DFT results

1. CoAg [R-3m], +0.8% biaxial strain in the (0001) plane: hybrid DFT (HSE06) calculated band-gap energy 0.0 eV
2. Hf5S6Te4 [P3m1], +1.5% biaxial strain in the (0001) plane: rev-vdW-DF2 calculated band-gap energy 0.0 eV
3. KScSe2 [P4/mbm]: DD-r2SCANH calculated band-gap energy 1.9 eV
4. scheelite-type BaWO4 [I41/a], -1.2% uniaxial strain along [001]: evGW0@r2SCAN calculated band-gap energy 7.5 eV
5. Lu4ScGa5 [P4/mmm]: DFT (r2SCAN) calculated band-gap energy 0.0 eV
6. Mn2CoN [P-6m2], on the lattice of Mn2IrN: hybrid DFT (HSE06) calculated band-gap energy 0.0 eV
7. Na2I3Br [C2/m]: hybrid DFT (HSE06) calculated band-gap energy 2.5 eV
8. ZnYGaSe2Te2 [C2]: HSE03 calculated band-gap energy 1.6 eV